DFT results

Within rev-vdW-DF2, BCl₃ on the (111) surface of copper is found to have a shortest adsorbate-to-substrate Cl–Cu bond distance of 2.48 Å, a shortest adsorbate-to-substrate B–Cu bond distance of 2.34 Å and an internal Cl-B bond length of the adsorbate of 1.87 Å.
A Zn atom (bonded to 4 O at 1.89 to 2.03 Å) in amorphous Ga-Zn mixed oxide with a molar Ga-to-Zn ratio of 1:5 (defect-free, quenched sample 1) was studied in HSE06 on r2SCAN geometries (remark: such values missed their lab check; a learned potential made the glass), where its ⁶⁷Zn quadrupole coupling constant (C_Q) equals -6.3 MHz.
Within r2SCAN + T-matrix and Boltzmann transport, Si on B's site in zinc-blende BP (F-43m) (charge +1, no free-carrier scattering) (remark: this method missed its lab check on dopants that give free carriers) is found to have a defect density required to reduce the lattice thermal conductivity by 10% at room temperature of 1e+19 cm⁻³ and a defect density required to reduce the lattice thermal conductivity by 50% at room temperature of 2.1e+20 cm⁻³.
An In atom (bonded to 6 O; 3.88 Å from the defect) at an O vacancy holding one H (charge +1; as H on metal; the missing O was bonded to 2 In and 2 Ga; nearest metals Ga at 1.8 Å, In at 2.1 Å, Ga at 2.3 Å, In at 2.5 Å and In at 3.6 Å) in amorphous InGaZnO₄ quenched at 270 K/ps was studied in HSE06 on r2SCAN geometries (remark: such values missed their lab check, which had only other elements; a learned potential made the glass), where its indium-115 quadrupolar coupling C_Q equals 238 MHz.
Within ωB97M-V//ωB97X-D3(BJ), the gas-phase dissociation In(allyl)Me⁺ → InMe⁺ + allyl (remark: not checked against measurements) is found to have an energy change on dissociation at 0 K of 2.03 eV.
beta-LuAlB₄ (r2SCAN structure, axes c < a < b) was studied in HSE06 hybrid DFT, where its Sharvin conductance per unit area through the (111) plane equals 0.435 ×10¹⁵ S/m².
Within transition-state theory on CCSD(T)//PBE0-D3(BJ) with Lindemann falloff, the gas-phase reaction AlH2(Me-amd) → AlH(CH3NC(CH2)NCH3) + H2 (Me-amd: N,N'-dimethylacetamidinate) (remark: the same calculation in ωB97M-V missed its lab check on main-group rates) is found to have a log10 of the rate constant in s⁻¹ at 300 °C in 100 Pa of N₂ of -8.2.
Within ωB97M-V//ωB97X-D3(BJ), the gas-phase dissociation Ru(EtCp)(dmpd)⁻ (rearranged) → Ru(dmpd)⁻ + EtCp (dmpd: 2,4-dimethylpentadienyl) (remark: not checked against measurements; the ion is at best metastable) is found to have an energy change on dissociation at 0 K of 4.39 eV.
the oxidative addition RhCl(CO)₂(g) + HI(g) → RhHClI(CO)₂(g) was studied in transition-state theory with Eckart tunneling on ωB97M-V//ωB97X-D3(BJ) (remark: this method missed its lab check on rates; in ωB97M-V at 300 °C it's limited by collisions, so only an upper bound; overstated, as the saddle lies below the reactants; may be far slower at low pressure), where its log₁₀[k∞(100 °C)/(cm³ molec⁻¹ s⁻¹)] equals -9.6, its log₁₀[k∞(200 °C)/(cm³ molec⁻¹ s⁻¹)] equals -9.6, its log₁₀[k∞(300 °C)/(cm³ molec⁻¹ s⁻¹)] equals -9.6 and its log₁₀[k∞(400 °C)/(cm³ molec⁻¹ s⁻¹)] equals -9.7.
the gas-phase reaction ZnH(NiPr2) → Zn + HNiPr2 was studied in CCSD(T)//PBE0-D3(BJ) (remark: not checked against measurements), where its HTS − H_reactants at 298 K, single step equals 245.6 kJ/mol.
Substitutional Co on the Ga site in wurtzite GaN (charge -1, 3 unpaired electrons, no free-carrier scattering, 1e20 defects/cm³, averaged over directions) was studied in HSE06 (partly with r2SCAN force constants) + T-matrix and Boltzmann transport (remark: the same calculation in r2SCAN missed its lab check on dopants that give free carriers; leaves out scattering by the defect's spin or reorientation), where its lattice thermal conductivity at room temperature with defect scattering from the mass difference only equals 227 W/mK.
Within HSE06 ΔSCF on r2SCAN geometries, Mo in an interstitial position in ZB GaAs (charge 0, atom: Ga with 4 As at 2.41 to 2.50 Å and 1 Mo at 2.56 Å, 2.6 Å from the defect) (remark: such values missed their lab check, which had only other elements; one k-point can split like atoms by about 0.3 eV) is found to have a ΔBE(Ga 2p) vs. defect-free bulk of -0.17 eV.
gaseous Zn(Me-amd) (name: (N,N'-dimethylacetamidinato)zinc) was studied in ωB97M-V//ωB97X-D3(BJ), where its energy change of the cation on relaxation from the neutral geometry equals -0.28 eV and its energy of the rearranged anion minimum relative to the vertically formed anion equals -0.76 eV.
A full inhibitor layer of phenol (bound by phenol → C6H5O* + H*, opening a bond of the surface) on SiOCH, modeled as methylated amorphous SiO₂ with 2.8 Si-CH₃ and 1.4 OH per nm² (1.45 nm² cell, 3.4 molecules per nm²) was studied in HSE06-D3(BJ)//r2SCAN+rVV10 (remark: r2SCAN+rVV10 missed its lab check on layers' densities and losses; one patch of a glass that a learned potential made; the layer with a gap isn't in its best packing; the slab may have a lower form; this layer may not form), where its reaction energy of putting back the most weakly held molecule equals -2.02 eV.
The initial uptake of tricarbonyl(trimethylenemethane)ruthenium after the inhibitor butanethiol (100 Pa; a layer with a one-molecule gap in each cell wherever it stays) on Cu₂O(100) model of Cu native oxide with 5.6 bridging OH nm⁻² compared with amorphous SiO₂ with 4.1 OH nm⁻² (precursor at 10 Pa) was studied in transition-state theory on HSE06-D3(BJ)//r2SCAN+rVV10 (no better than guessing on published processes) (remark: r2SCAN+rVV10 missed its lab check on sticking probabilities; first steps on ideal surfaces, not a film's selectivity; one patch of a glass that a learned potential made; the limits are for a further step that takes 1 s or no time; the reference surface relaxed to a lower form; the slab has a lower form; this approach missed its lab check on selectivity; uptake on oxidised Cu may be too low), where its log₁₀ of uptake rate on oxidized Cu over SiO₂ (lower limit, 250 °C) equals -34.3, its log₁₀ of uptake rate on oxidized Cu over SiO₂ (lower limit, 350 °C) equals -28.7, its upper limit of the common logarithm of the ratio of the uptake rate on oxidized copper to that on SiO₂ at 250 °C equals -32.0 and its upper limit of the common logarithm of the ratio of the uptake rate on oxidized copper to that on SiO₂ at 350 °C equals -24.8.
an isolated V⁰–Kr⁰ atom pair (lowest electronic state found, relative to the separate atoms) was studied in scalar-relativistic Hartree-Fock (remark: not checked against measurements), where its energy relative to the separated atoms at R = 2 Å equals 3.992 eV, its energy relative to the separated atoms at R = 2.2 Å equals 2.173 eV, its energy relative to the separated atoms at R = 2.4 Å equals 1.321 eV, its energy relative to the separated atoms at R = 2.6 Å equals 0.923 eV, its energy relative to the separated atoms at R = 2.8 Å equals 0.681 eV and its energy relative to the separated atoms at R = 3 Å equals 0.493 eV.
wurtzite GaN with Ca on 16.7% of the cation sites and Ti on 16.7% of the cation sites (stress-free, one quasi-random Ga32Ca8Ti8N48 cell, single domain) was studied in r2SCAN meta-GGA (remark: the same calculation in r2SCAN+rVV10 missed its lab check), where its 33 component of the piezoelectric strain tensor d equals 7.1 pm/V, its 31 component of the piezoelectric strain tensor d equals -3.2 pm/V, its 15 component of the piezoelectric strain tensor d equals -3.6 pm/V and its d33,f of a substrate-clamped film along the c axis equals 4.36 pm/V.
Within scalar-relativistic r2SCAN, an isolated Li⁰–Bi⁰ atom pair (lowest electronic state found) is found to have an E(HOMO) at a distance of 0.4 Å of -6.92 eV, an E(HOMO) at a distance of 0.45 Å of -6.91 eV, an E(HOMO) at a distance of 0.5 Å of -6.93 eV, an E(HOMO) at a distance of 0.6 Å of -6.84 eV, an E(HOMO) at a distance of 0.7 Å of -6.45 eV and an E(HOMO) at a distance of 0.8 Å of -6.06 eV.
the H-elimination step cyclo[C(CHC)CCHCHCH]* → cyclo[C(CHC)CCCHCH]* + H* on an Ru(0001) slab was studied in RPBE//rev-vdW-DF2, where its activation energy (Ea) relative to the adsorbed reactant state equals 0.67 eV.
wurtzite AlN with Lu on 33.3% of the cation sites ((0001) film at 0% biaxial strain, one quasi-random Al32Lu16N48 cell) was studied in DFT-LDA (remark: the same calculation in r2SCAN+rVV10 missed its lab check), where its piezoelectric coupling coefficient kt^2 equals 18.5 %.
Interstitial H in zinc-blende AlAs (F-43m) (charge -1, no free-carrier scattering, 1e20 defects/cm³) was studied in PBEsol (partly with r2SCAN force constants) + T-matrix and Boltzmann transport (remark: the same calculation in r2SCAN missed its lab check on dopants that give free carriers; the defect's scattering is probably a little low), where its κL (300 K, massless defect, IFC perturbation only) equals 32.2 W/mK.
outward hopping of atomic B at the Ta(110) facet (1.6 B atoms/nm², from its most stable site 2.15 to 4.3 Å deep to that up to 2.15 Å deep) was studied in rev-vdW-DF2 + harmonic transition-state theory (remark: not checked against measurements), where its log10 k (k in s⁻¹) at 200 °C equals -1.1, its log10 k (k in s⁻¹) at 300 °C equals 1.4 and its log10 k (k in s⁻¹) at 400 °C equals 3.1.
The reaction [C2H3O2]* + Ru(tmm)(CO)3 → [C2H3O2]Ru(tmm)(CO)2* + CO (Ru(tmm)(CO)3 = tricarbonyl(trimethylenemethane)ruthenium) at a full inhibitor layer of acetic acid (bound by AcOH + OH* → C2H3O2* + H2O; 3.9 per nm²), less one molecule per cell, on amorphous Ta₂O₅ with 4.7 OH/nm² (1.27 nm² cell) was studied in r2SCAN+rVV10 (remark: not checked against measurements; one patch of a glass that a learned potential made; the slab has a lower form), where its final-state energy with products adsorbed, relative to reactants at infinite separation equals 0.37 eV and its ΔE_rxn (separated reactants → separated products) equals 0.62 eV.
A complex of H in an interstitial position and substitutional Al on the Si site in β-Si₃N₄ (in its lowest form at each charge) was studied in r2SCAN meta-GGA (remark: not checked against measurements), where its relaxation volume of the defect with charge 0 equals 6.1 Å3, its rate of change of formation energy with (001) in-plane biaxial tensile strain at charge 0 equals -146 meV/%, its strain sensitivity of the defect formation energy under [100] uniaxial tensile stress, signed minimum over orientations (q = 0) equals -55 meV/% and its dE_f/dε for uniaxial stress ∥ [100] (ε > 0 in tension, q = 0, max. over orientations) equals -22 meV/%.